formula & space group & theory & remark & mixing enthalpy with respect to P4/mmm PtAu and P4/mmm PtAg [meV per atom] \\
\hline
Pt3Ag2Au & P4/mmm & DFT-PBE & doubtful: it includes the strain energy of another functional's geometry & -22.50 \\